Simulation summary

Within PBEsol+D3(BJ), the (010) facet of Ga₃PAs₂ [Cc, #9] (film thickness 5.9 Å) (remark: doubtful: it includes the strain energy of another functional's geometry) is found to have an E_surf of 1.08 J m⁻². Zr substituting for Co in Heusler MnCo2Si [Fm-3m] (1 in 16) was studied in DFT (r2SCAN), where its total spin moment per cell equals 41 Bohr magnetons and its maximum site-projected spin moment equals 3.284 Bohr magnetons.